LDA on r²SCAN+rVV10 geometries predicts that a vacuum-separated ZrO₂ (010) slab containing 2 cation planes and constructed from the non-centrosymmetric orthorhombic structure (space group Pca2_1) (top and bottom surfaces each with 2 adsorbed H₂O per 27 Å² cell, polar direction c) (remark: the same calculation in r2SCAN+rVV10 missed its lab check) has a surface energy (mean of both faces, relative to the crystal and free H2O at 0 K) of -0.4 J/m². r²SCAN+rVV10 gives an unsupported 3-cation-layer HfO₂ (101) slab cleaved from the tetragonal P42/nmc phase (Miller indices refer to a 3.6 × 3.6 × 5.2 Å cell, 4 O per 45 Å² cell on each surface replaced by 2 F each) (remark: not checked against measurements; it may have no barrier to the lower form; only metastable) a surface energy (mean of both faces, relative to the crystal and free HF and H2O at 0 K) of -0.7 J/m², an energy relative to the bulk monoclinic (P21/c) phase and free HF and H2O at 0 K of -179.6 meV per cation, an energy change from the bare film (per O replaced by 2 F, taking up HF and giving off H2O, negative if favorable) of -1.537 eV, an energy above the lowest structure found for this film of 189 meV per cation, a magnitude of the difference between its faces' vacuum levels of 0.00 eV and a change in ionisation energy from the bare film (from the bulk band edge, mean of both faces) of 2.86 eV. HSE06 on r²SCAN+rVV10 geometries gives an m-Hf₀.₅Zr₀.₅O₂ (001) slab in vacuum (P21/c, 6 cation layers) (interleaved Hf and Zr planes, each face modified by 2 replacement(s) of one O with 2 F per 27 Å² cell) (remark: not checked against measurements) a surface energy (mean of both faces, relative to the crystal and free HF and H2O at 0 K) of -1.0 J/m², an energy relative to the bulk monoclinic (P21/c) phase and free HF and H2O at 0 K of -269.6 meV per cation, an energy of the crystal that it was cut from relative to the bulk monoclinic (P21/c) phase of 0.1 meV per cation, an energy change from the bare film (per O replaced by 2 F, taking up HF and giving off H2O, negative if favorable) of -2.088 eV, a magnitude of the difference between its faces' vacuum levels of 0.04 eV and a change in ionisation energy from the bare film (from the bulk band edge, mean of both faces) of 1.89 eV.